DFT results

With GGA-PBEsol, we obtain for the (100) surface of ScPt2Zn [I-4m2] (5.7 Å film) a work function Φ of 4.46 eV. Calculations on the (100) surface of SrMnGe [P4/nmm] (7.9 Å film) with GGA-PBEsol yield a nearest-neighbor distance averaged over all atoms of 2.616 Å, a distance between the top and bottom atomic planes of the slab of 6.291 Å and a shortest interatomic distance d_min of 2.335 Å. Calculations on a tantalum-on-copper substitution in roquesite (copper indium sulfide) (1/8 substitution) with r2SCAN+D3(BJ) (remark: doubtful: the moment doesn't fit the electron count, so bands are partly filled on this k-mesh) yield a total spin moment per cell of 1.037 μ_B and a largest local magnetic moment (spin contribution) of 0.593 μ_B. Calculations on Mn2NbS6 [No. 12] with rVV10 (remark: without LO-TO splitting) yield a highest Γ-point phonon frequency of 360 cm-1. With GGA-PBEsol, we obtain for the (101) Pd4Ti3 surface [No. 139] (9.6 Å thin film) a surface energy per unit area of 2.13 J/m2. Calculations on Pt3CeB [No. 221] with GGA-PBEsol (remark: doubtful: the average over energy may be far from the value at the Fermi level itself, and can even change the other way) yield a density of states N(E) averaged over approximately E_F ± 0.4 eV of 2.092 states/eV per atom. Calculations on the (010) Bi2Sr2O2S3 surface [No. 12] (7.9 Å thin film) with r²SCAN yield an EA of 2.51 eV. With HISS, we obtain for the (010) antipolar orthorhombic zirconia surface (10.0 Å thin film) an ionisation energy of 8.79 eV.